Computed values

Formula  Space group  Case  Method  Remark  Result
orthorhombic Mn₂Co₃Si  Cmmm  Ge replacing Si, 1 in 6  r2SCAN meta-GGA  -  a-axis length 3.982 Å; b 12.01 Å; c-axis lattice parameter 5.636 Å; ⟨d_NN⟩ (dopant site, 8-fold coordination) 2.434 Å; relative change in volume per atom 0.705 %
tetragonal Sr₂Au₃Ga₄Bi  P4̄m2  neutral missing Ga atom (site 1 of 3), 30-atom cell, from the pure elements  DFT (PBEsol)  doubtful: it relaxed to a cell whose proportions differ from the given one's by over 8%  E_form 1.49 eV
rhombohedral Al₄Hf₂NbC₆  R3̄m  W replacing Hf, 1 in 8  r2SCAN meta-GGA  -  a-axis length 3.283 Å; c-axis lattice parameter 48.38 Å; ⟨d_NN⟩ (dopant site, 6-fold coordination) 2.284 Å; relative change in volume per atom -0.760 %
cubic AgRh₅Se₈  F4̄3m  Te replacing Se (next to 4 Rh), 3.12% Te  LAK  -  electronic density of states near the Fermi level (within about 0.4 eV) 0.495 states/eV per atom
La8Ge5Sn  I-4  neutral La vacancy (3-fold site), 28-atom cell, from the pure elements  r²SCAN+D3(BJ)-ATM+SOC  doubtful: it includes the strain energy of another functional's geometry  E_form 3.86 eV
triclinic WReS₄  P1̄  -  rVV10  -  E_f -0.68 eV/atom
cubic titanium trialuminide  -  (111) face, 9.1 Å film  DFT-LDA  -  vacuum work function 4.55 eV
orthorhombic cesium tribromide  Pnma  (010) face, 6.5 Å film  SevenNet-0 (machine-learned potential)  -  surface energy σ 0.03 J m-2
tetragonal HfPt₇  I4/mmm  (100) face, 9.9 Å film  DFT (PBEsol)  -  surface energy σ 2.34 J m-2
trigonal BiSb₅Se₃Te₆  P3m1  neutral Se-on-Te antisite (site 5 of 6), 45-atom cell, from the pure elements  rev-vdW-DF2  -  E_form -0.13 eV
orthorhombic BaCa₃Ge₂  Pmc2₁  -  SevenNet-l3i5 (machine-learned potential)  without LO-TO splitting  highest optical phonon frequency at Γ 185 cm-1
tetragonal germanium ditelluride  I4̄2d  (110) face, 10.3 Å film  SCAN  -  CBM depth below vacuum 4.79 eV